Calculated properties

Formula; Space group; Method; Result
brownmillerite Sr2In2O5; Ima2; TASK; theoretical E_gap 2.4 eV
TlCuO; R-3c; r2SCAN+U; "mass density 7.97 g cm⁻³; energy relative to the most stable decomposition products 65 meV atom⁻¹"
Hg4Zn3Se2S5; C2; TASK; theoretical energy difference ΔEg between the smallest direct and fundamental band gaps in TASK 0.00 eV
MnV5O12; Pm; r2SCAN+U, with HSE06's ε∞; static dielectric constant κ 139